Computed values

Formula & Case & Functional & Remark & net Bader charge of the carbon atom in the ground state [e] & Bader charge on core-ionised C, counting the hole's positive charge [e] & Bader electrons gained by the adsorbate upon core-hole creation (overestimates the charge transfer) & Full span of initial-state C 1s XPS shifts within the set of like atoms (highest − lowest) [eV] \\
\hline
amorphous SiO2 with 4.1 Si-CH3 per nm² & C atom (in a molecule with no bond to the surface; bonded to H and 2 C; one of 5 alike) of intact adsorbed PhSH, coverage 0.69 per nm² & r²SCAN on r²SCAN+rVV10 geometries & one small patch, and a learned potential made the glass & 0.06 & -1.23 & 0.06 & 0.27 \\